DFT results

- ordered Mg0.25Cd0.25Hg0.25Zn0.25Se in Pm, monoclinic: HSE06 Se-site bond length averaged over the 4 nearest neighbours 2.596 angstrom
- palladium(II) selenate in C2/c, monoclinic: PBEsol Se-site bond length averaged over the 4 nearest neighbours 1.692 angstrom
- ordered Mg0.5Cd0.25Hg0.25Se in Pm, monoclinic: PBEsol Se-site bond length averaged over the 4 nearest neighbours 2.638 angstrom
- BiLa3Se3 in C2/m, monoclinic: HSE06 Se-site bond length averaged over the 4 nearest neighbours 2.992 angstrom
- CdHgMgSe3 in Cm, monoclinic: r2SCAN Se-site bond length averaged over the 4 nearest neighbours 2.637 angstrom